Calculated properties

Calculations on gaseous ClO2F (name: fluorodioxochlorine) with binary-encounter-Bethe (BEB) theory on G0W0 levels//ωB97X-D3(BJ) (remark: not checked against measurements) yield a total electron-impact ionization cross section at 200 eV of 5.96 Å², a total electron-impact ionization cross section at 500 eV of 3.83 Å² and a total electron-impact ionization cross section at 1000 eV of 2.41 Å².